Calculations on interstitial H near the a-HfO2/a-SiO2 interface (within amorphous HfO2, 0.1 Å off interface 1, attached to 1 O in charge state q = +1, to 1 Si in charge state q = -1) with DFT-HSE06 (remark: one site in one model; includes a wider rearrangement of the stack; not converged with the cell's size; this method missed its lab check) yield a transition level above valence band of amorphous HfO2 (+1/-1) of 3.54 eV, a transition level below conduction band of amorphous HfO2 (+1/-1) of 2.01 eV, a transition level above valence band of amorphous SiO2 (+1/-1) of 4.38 eV and a transition level below conduction band of amorphous SiO2 (+1/-1) of 3.10 eV.

Calculations on oxygen vacancy (V_O) close to the interface between amorphous HfO2 and amorphous Al2O3 (5.5 Å deep in a-HfO2, measured from interface 1) with TASK (remark: one site in one model; a lower structure may be missing; the same calculation in HSE06 missed its lab check) yield a transition level above valence band of amorphous HfO2 (+2/0) of 4.00 eV.